DFT results

DFT (PBEsol) run on alpha-cristobalite SiO₂ (101) surface carrying 4.9 × 10¹⁴ single silanols/cm², band of the C-O stretch of CO bonded to Ru (the lower in wavenumber of 2 such; one mode per cell) at the reacting site before the step O-Ru(C5H5)(CO)2* + H2O → O-Ru(OH)(CO)2* + CpH (earlier: RuCpEt(CO)2 binds at O-H and loses Et as C2H6), cell covering 1.6 square nanometres finished: bond length averaged over the stretching bonds = 1.160 Å